Pt(Se₁₋ₓSₓ)₂ (x = 0.1145) in P3̄m1, configurationally random alloy by r2SCAN+rVV10 -> mixing energy 3.1 meV/atom, interaction parameter 0.046 eV per shared site, density 9.02 g/cm³, volume above Vegard's law 0.7 %
HfₓTi₁₋ₓO₂ (x = 0.875) in P2₁/c, configurationally random alloy by r2SCAN -> mixing energy 10.9 meV/atom, interaction parameter 0.299 eV per shared site, density 9.48 g/cm³, volume above Vegard's law 0.4 %
Te0.933S0.067 in P3121, random alloy by r2SCAN+rVV10 -> mixing energy 10.8 meV/atom, interaction parameter 0.173 eV per shared site, density 6.00 g/cm³, volume above Vegard's law -0.2 %
Cu2Zn0.75Mg0.25SiS4 in Pmn21, random alloy by r2SCAN -> mixing energy 0.8 meV/atom, interaction parameter 0.036 eV per shared site, density 3.88 g/cm³, volume above Vegard's law 0.0 %
CdSe₁₋ₓTeₓ (x = 0.625) in P6₃mc, configurationally random alloy by r2SCAN+rVV10 -> mixing energy 10.1 meV/atom, interaction parameter 0.086 eV per shared site, density 5.73 g/cm³, volume above Vegard's law -0.2 %
CuGaₓRh₁₋ₓO₂ (x = 0.233) in R3̄m, configurationally random alloy by r2SCAN -> mixing energy -6.9 meV/atom, interaction parameter -0.153 eV per shared site, density 6.88 g/cm³, volume above Vegard's law 0.1 %
FeₓAl₁₋ₓPt₃ (x = 0.75) in Pm3̄m, configurationally random alloy by r2SCAN -> mixing energy 1.0 meV/atom, interaction parameter 0.022 eV per shared site, density 17.94 g/cm³, volume above Vegard's law 0.0 %
Mn3Ni0.75Cu0.25N in Pm-3m, random alloy by r2SCAN -> mixing energy -6.1 meV/atom, interaction parameter -0.164 eV per shared site, net spin moment 0.00 μB/atom, density 6.73 g/cm³, volume above Vegard's law -0.2 %
(SbₓRh₁₋ₓ)₂Se₃ (x = 0.75) in Pnma, configurationally random alloy by r2SCAN+rVV10 (remark: The cell didn't keep the structure that is given, since its atoms moved up to 1.2 Å from their sites, so its values are those of a distorted form) -> mixing energy 11.0 meV/atom, interaction parameter 0.147 eV per shared site, density 6.10 g/cm³, volume above Vegard's law -0.6 %
MnₓFe₁₋ₓCoP (x = 0.5) in Pnma, configurationally random alloy by r2SCAN -> mixing energy 1.7 meV/atom, interaction parameter 0.020 eV per shared site, net spin moment 0.90 μB/atom, density 7.27 g/cm³, volume above Vegard's law 0.4 %
VₓCr₁₋ₓB₂ (x = 0.25) in P6/mmm, configurationally random alloy by r2SCAN -> mixing energy 7.2 meV/atom, interaction parameter 0.115 eV per shared site, density 5.18 g/cm³, volume above Vegard's law 0.4 %
Ni0.746Ir0.254 in Fm-3m, random alloy by r2SCAN -> mixing energy 21.3 meV/atom, interaction parameter 0.113 eV per shared site, net spin moment 0.67 μB/atom, density 13.2 g/cm³, volume above Vegard's law 2.3 %
Nb₁₋ₓAuₓ (x = 0.75) in Im3̄m, configurationally random alloy by r2SCAN (remark: The cell didn't keep the structure that is given, since it was strained by 20%, so its values are those of a distorted form) -> mixing energy -56.0 meV/atom, interaction parameter -0.299 eV per shared site, density 16.14 g/cm³, volume above Vegard's law 7.7 %
(GaₓAl₁₋ₓ)₂O₃ (x = 0.104) in R3̄c, configurationally random alloy by r2SCAN -> mixing energy 4.8 meV/atom, interaction parameter 0.128 eV per shared site, density 4.27 g/cm³, volume above Vegard's law 0.1 %
MgₓZn₁₋ₓWO₄ (x = 0.9) in P2/c, configurationally random alloy by r2SCAN -> mixing energy -0.1 meV/atom, interaction parameter -0.008 eV per shared site, density 6.99 g/cm³, volume above Vegard's law 0.0 %
BaₓSr₁₋ₓMoO₄ (x = 0.35) in I4₁/a, configurationally random alloy by r2SCAN -> mixing energy 6.1 meV/atom, interaction parameter 0.161 eV per shared site, density 4.77 g/cm³, volume above Vegard's law 0.1 %